DFT results

MoRu₃ [Pmm2, no. 25] by PET-OMAD-S (machine-learned potential) -> formation energy from the elements -0.03 eV/atom
Sr₂GeO₄ [I4/mmm, no. 139] by HSE06 -> formation energy from the elements -2.53 eV/atom
Ti₂TaB₆ [P6/mmm, no. 191] by optB88-vdW (remark: doubtful: it includes the strain energy of another functional's geometry) -> formation energy from the elements -0.95 eV/atom
BiScSeTe₂ [R-3m, no. 166] by LDA (remark: doubtful: it includes the strain energy of another functional's geometry) -> formation energy from the elements -0.77 eV/atom
Cs₆H₄IBr [C2/m, no. 12] by PET-OMat-S (machine-learned potential) -> formation energy from the elements -0.69 eV/atom
HfW₂VC₄ [I4/mmm, no. 139] by PET-MAD-S 1.6 (machine-learned potential) -> formation energy from the elements -0.32 eV/atom
Ta₃ZrW₂ [P4/mmm, no. 123] by HSE06 -> formation energy from the elements 0.00 eV/atom
ZrPtS₃Te [P3m1, no. 156] by rVV10 -> formation energy from the elements -1.00 eV/atom
HfSnS₄ [Pnc2, no. 30] by r2SCAN -> formation energy from the elements -1.02 eV/atom
Na₂Ag₂Al [Immm, no. 71] by PBEsol -> formation energy from the elements 0.03 eV/atom
SrMgSi4 [P6/mmm] by HSE06 -> formation energy from the elements -0.02 eV/atom
ordered TlHf₀.₅Zr₀.₅S₂Cl [Pm, no. 6] by PBEsol -> formation energy from the elements -1.35 eV/atom
Cu₃CdZn₂Te₆ [P3m1, no. 156] by HSE06 (remark: doubtful: it includes the strain energy of another functional's geometry) -> formation energy from the elements -0.27 eV/atom
Fr₄AuBr₃ [Cmmm, no. 65] by r2SCAN -> formation energy from the elements -1.59 eV/atom
HfMoN₂ [P312, no. 149] by r2SCAN -> formation energy from the elements -1.03 eV/atom
CsRbNa2Cd2O4 [Cm] by PBEsol -> formation energy from the elements -1.16 eV/atom
Bi₂O₂S [P-3m1, no. 164] by r2SCAN -> formation energy from the elements -1.03 eV/atom
In2AlPSb2 [P3m1] by PET-OMat-S (machine-learned potential) -> formation energy from the elements -0.16 eV/atom
ordered Ba₀.₈₇₅Ca₀.₁₂₅O [P-6m2, no. 187] by PBEsol+D3(BJ) (remark: doubtful: it includes the strain energy of another functional's geometry) -> formation energy from the elements -2.92 eV/atom
Ag2ZnSiO4 [I-42m] by HSE06 -> formation energy from the elements -1.48 eV/atom
ordered Rb₀.₅K₀.₅PbSb [P4mm, no. 99] by MACE-MPA-0 (machine-learned potential) -> formation energy from the elements -0.28 eV/atom
TaWCSe2 [P3m1] by LDA -> formation energy from the elements -0.57 eV/atom
Pb5C4Ge [I-4] by PBEsol -> formation energy from the elements 1.29 eV/atom
SrHOCl [P6₃mc, no. 186] by SevenNet-0 (machine-learned potential) -> formation energy from the elements -2.20 eV/atom
Ag₂ZnSiS₂Se₂ [Fmm2, no. 42] by PET-OMAD-S (machine-learned potential) -> formation energy from the elements -0.40 eV/atom
ordered ZrSe₁.₇₅S₀.₂₅ [Cm, no. 8] by rVV10 -> formation energy from the elements -1.35 eV/atom
PtTa2S4Se2 [C2/m] by r²SCAN+D3(BJ) -> formation energy from the elements -0.98 eV/atom
ordered Mg₀.₇₅Zn₀.₂₅Se₀.₂₅Te₀.₇₅ [Cm, no. 8] by HSE06 -> formation energy from the elements -1.00 eV/atom
FePd₅ [P-62m, no. 189] by rSCAN (remark: doubtful: it includes the strain energy of another functional's geometry) -> formation energy from the elements -0.11 eV/atom
CuAl3 [Pm-3n] by HSE06 -> formation energy from the elements 0.01 eV/atom
Zr₃Ir₂PdAl₃ [P-62m, no. 189] by PBEsol -> formation energy from the elements -0.89 eV/atom
Na₂BiSbSe₄ [P2/m, no. 10] by PBEsol -> formation energy from the elements -0.68 eV/atom